Simulation summary

Crystal; Space group; Method; Cell volume per atom [Å³ per atom]
La₂VAlO₆; P4/mmm; PBEsol; 11.1
MoVS4; P-6m2; rev-vdW-DF2; 17.4